orthorhombic HfTi<sub>2</sub>WO<sub>8</sub> [Imm2]
functional: WC
remark: doubtful: it includes the strain energy of another functional's geometry
energy of formation: -2.97 eV/atom

tetragonal TaSbSe<sub>5</sub> [I4mm]
functional: AM05
remark: doubtful: it includes the strain energy of another functional's geometry
energy of formation: 0.05 eV/atom

Cs2Zn3ZrF12 [R-3m]
functional: SevenNet-l3i5 (machine-learned potential)
energy of formation: -2.87 eV/atom

Cu4S2SeTe [P3m1]
functional: PBEsol
energy of formation: -0.12 eV/atom

RuIr3O8 [R-3]
functional: MACE-MPA-0 (machine-learned potential)
energy of formation: -0.90 eV/atom

tetragonal AuLi<sub>2</sub>AsTe<sub>4</sub> [P-42m]
functional: LDA
energy of formation: -0.15 eV/atom

rhombohedral V<sub>2</sub>Ag<sub>4</sub>GaSi [R-3m]
functional: PBE
energy of formation: 0.33 eV/atom

YScTa2O8 [P2]
functional: r2SCAN
energy of formation: -3.54 eV/atom

tetragonal InAuO [P4/mmm]
functional: PBEsol
energy of formation: 0.01 eV/atom

trigonal MoNbSe<sub>2</sub>Te<sub>2</sub> [P3m1]
functional: r2SCAN+D3(BJ)
energy of formation: -0.61 eV/atom

rhombohedral LaSbRu<sub>2</sub>O<sub>6</sub> [R3]
functional: revTPSS
remark: doubtful: it includes the strain energy of another functional's geometry
energy of formation: -1.53 eV/atom

hexagonal KY<sub>3</sub>S<sub>3</sub>TeSe [P-6]
functional: PBE
remark: doubtful: it includes the strain energy of another functional's geometry
energy of formation: -1.39 eV/atom